Q: What does PBEsol give for Ti2Hf5C7 (space group R3m) (remark: doubtful)?
A: The ε$_s$ is 27.4.

Task: estimate the PBEsol result for Hf$_2$ZrS$_6$ (space group Cm, monoclinic) (remark: doubtful).
Answer: ε$_s$ 36.8

Task: estimate the PBEsol result for yttrium orthoniobate (space group P2/c, monoclinic).
Answer: ε$_s$ 17.1

Task: estimate the PBEsol result for Cs$_2$NaGaBr$_6$ (space group Fm-3m, cubic).
Answer: ε$_s$ 9.4

Task: estimate the PBEsol result for InGa$_3$Al$_2$P$_6$ (space group C222, orthorhombic).
Answer: ε$_s$ 12.1

Q: What does PBEsol give for NaCuC$_2$ (space group P4/mmm, tetragonal) (remark: doubtful)?
A: The ε$_s$ is 7.0.

Q: What does r²SCAN give for Sr$_2$CdO$_2$ClBr (space group I4mm, tetragonal) (fixed Sr$_2$ZnO$_2$ClBr cell)?
A: The ε$_s$ is 13.3.

Q: What does PBEsol give for KAgF$_6$ (space group R-3m, rhombohedral)?
A: The ε$_s$ is 6.2.

Q: What does PBEsol give for CaBiO$_3$ (space group R3, rhombohedral) (P = 10 GPa)?
A: The ε$_s$ is 16.4.

Q: What does r²SCAN give for Rh2O3(II)-type aluminum(III) oxide?
A: The ε$_s$ is 11.6.
In the lab, Al2O3 (corundum, R-3c) shows a static permittivity of 9.9.

Q: What does r²SCAN give for BaHfAs$_2$O$_8$ (space group C2/m, monoclinic) (P = 8 GPa)?
A: The ε$_s$ is 13.7.

Q: What does PBEsol give for Ba$_2$AgO$_2$F (space group R-3m, rhombohedral)?
A: The ε$_s$ is 11.8.